wurtzite gallium nitride (space group P6_3mc), point defect Ni_i, charge 0, atom: N with 4 Ga at 1.87 to 1.96 Å, 3.5 Å from the defect / r²SCAN / Bader charge of N (ground state) -1.60 e / change in the Bader charge of N (from the perfect crystal) 0.01 e